DFT results

At the BEEF-vdW on rev-vdW-DF2 geometries level, an ordered monolayer of the sulfonic acid C8H18O3S (R-SO3H → RSO3* + H*, R = octyl, H* on a surface anion) on bare monoclinic HfO2(001) (3.79 molecules per nm², 1 per cell) (remark: not checked against measurements) shows a per-molecule reaction energy ΔE$_r$ (from the uncoated surface and gaseous reactant, ΔE$_r$ < 0 favorable) of -2.65 eV.

According to rev-vdW-DF2//r2SCAN+rVV10, the removal of one surface atom as H2O(g) on hydroxylated α-cristobalite SiO$_2$(101) (4.9 single silanols/nm²) after adsorption of 1.2 HCl/nm² (surface unit cell of 1.63 nm²) (remark: not checked against measurements; an upper bound) has a removal energy of the most easily removed site found, with surface species providing any ligands of 0.78 eV.